DFT results

crystal & space group & method & remark & ΔHf [eV per atom] \\
\hline
Pd6Au5Cd & P2/m & r²SCAN & - & -0.19 \\
ordered SnAs0.75P0.25 & Pm-3m & r²SCAN & - & -0.03 \\
YCuSe2 & C2/m & HSE06 & - & -1.47 \\
HfGeSe4 & I41/a & vdW-DF-C09 & doubtful: it includes the strain energy of another functional's geometry & -0.64 \\
SrAgAuSiTe3Se & P1 & HSE06 & - & -0.64 \\
Pt4CuAl5 & P4/mmm & rSCAN & doubtful: it includes the strain energy of another functional's geometry & -0.82 \\
Cu2VAlO4 & P-3m1 & LDA & doubtful: it includes the strain energy of another functional's geometry & -2.13 \\
CuPdTi2 & Pm & rMS-RPBEl & doubtful: it includes the strain energy of another functional's geometry & -0.34 \\
Ba2AgAuIn & Pmmn & SCAN+rVV10 & doubtful: it includes the strain energy of another functional's geometry & -0.60 \\
WPd2Pt & I4/mmm & r²SCAN & - & -0.11 \\
ordered TiTa0.5Nb0.5CoAl5 & I4/mmm & LDA & doubtful: it includes the strain energy of another functional's geometry & -0.27 \\
Ta7Cu6 & R-3m & PET-OMAD-S (machine-learned potential) & - & 0.00 \\
TiW2CrN2 & P4mm & HSE06 & doubtful: it includes the strain energy of another functional's geometry & -0.52 \\
PbCd4Se5 & R3m & PBEsol & - & -0.49 \\
Co2Cu2NiAg & Amm2 & PBEsol & - & 0.27 \\
K2HgSnSe4 & I-42m & SevenNet-l3i5 (machine-learned potential) & - & -0.74 \\